Formula & Symmetry & System & Functional & Remark & Workfunction [eV] & experiment \\
\hline
RuCuAl2(110) slab & Cmme, orthorhombic & t_film = 4.3 Å & r2SCAN meta-GGA & - & 4.72 & - \\
MnP & Pnma & (001) surface, 5.8 Å film & DFT-LDA & - & 5.10 & - \\
Zr2CSn MAX phase(11-20) slab & - & t_film = 8.4 Å & DFT (PBE) & - & 3.46 & - \\
C40 TaSi2(0001) slab & P6_422, hexagonal & t_film = 4.4 Å & DFT (PBEsol) & - & 4.42 & TaSi2 (P6222): work function 4.71 eV (298 K) \\
L10 NiPt(110) slab & - & t_film = 17.1 Å & rev-vdW-DF2 & - & 5.59 & - \\
CoPd(10-10) slab & P-3m1, trigonal & t_film = 4.5 Å & vdW-DF2 & - & 5.03 & - \\
B1 CdTe(110) slab & - & t_film = 10.7 Å & DFT-LDA & - & 5.05 & CdTe (F-43m): work function 5.7 eV (p-type) \\
Cd2NF(11-20) slab & R-3m, rhombohedral & t_film = 3.5 Å & DFT (PBEsol) & - & 4.62 & - \\
TiW2 & Cmmm & (010) surface, 6.7 Å film & DFT (PBE) & - & 4.63 & - \\
Hf4AgCu(100) slab & C2/m, monoclinic & t_film = 11.3 Å & DFT-LDA & - & 3.58 & - \\
Pt4S4TeSe3 & - & gallium incorporated on the platinum sublattice (next to 3 S and 3 Se) in a sheet, dopant: Ga, 8.33% & DFT (PBEsol) & doubtful & 6.16 & - \\
WPb2 & P6222 & (0001) surface, 10.1 Å film & DFT (PBE) & - & 4.20 & - \\
ScIn3C3(11-20) slab & P-6m2, hexagonal & t_film = 5.7 Å & DFT (PBEsol) & - & 4.49 & - \\
LaAu(010) slab & Cmcm, orthorhombic & t_film = 5.7 Å & revPBE & - & 1.62 & - \\
HfZrTaSe6 & - & neutral vacancy on the selenium sublattice (next to 1 Hf and 2 Zr) in a sheet, 27-atom simulation cell & r2SCAN meta-GGA & doubtful & 5.03 & - \\
HfSnSe4 & P2/m, monoclinic & nanosheet, N = 2 layers & DFT-LDA & - & 6.07 & - \\